Computed values

Task: estimate the r2SCAN + T-matrix and Boltzmann transport result for a Gd substitutional on In in ZnInGaO4 (R3m, no. 160) (ordered structure, neutral defects, concentration 1 × 10²⁰ cm⁻³, directionally averaged) (remark: this method missed its lab check; the real, disordered material conducts heat much less well).
Answer: lattice thermal conductivity κL at 200 K 36.3 W m⁻¹ K⁻¹, lattice thermal conductivity κL at 400 K 15.6 W m⁻¹ K⁻¹ and lattice thermal conductivity κL at 600 K 9.91 W m⁻¹ K⁻¹

Q: What does r2SCAN + T-matrix and Boltzmann transport give for substitutional Gd in cubic diamond (C) (uncharged, spin moment 1 μB per defect, 1e20 defects per cm³) (remark: this method missed its lab check; leaves out scattering by the defect's spin or reorientation; the force constants are rough; its structure depends on the supercell's size)?
A: The lattice thermal conductivity κL at 200 K is 258 W m⁻¹ K⁻¹, the lattice thermal conductivity κL at 400 K is 314 W m⁻¹ K⁻¹ and the lattice thermal conductivity κL at 600 K is 311 W m⁻¹ K⁻¹.